Computed values

Ru-Al compound RuAl (space group Pm-3m), disorder due to antisite defects, S = 0.51, where S = 1 is full order and S = 0 a random alloy, magnetic moments started ferromagnetic by LDA on PBEsol geometries (remark: relaxed without spin) → mean size of an atom's magnetic moment 0.00 μB, largest size of an atom's magnetic moment 0.83 μB